Y4Au3Ga (Pmm2, no. 25) by DFT-r2SCAN -> width of hyperbolic range 0.00 eV, mean interband ε2 from 800 to 2500 nm 37
RhPtAs (F-43m) by DFT-r2SCAN -> states at the Fermi level per eV per atom of its element (Rh 4d) 1.06, states at the Fermi level per eV per atom of its element (Pt 5d) 0.53, states at the Fermi level per eV per atom of its element (As 4s) 0.061, states at the Fermi level per eV per atom of its element (As 4p) 0.44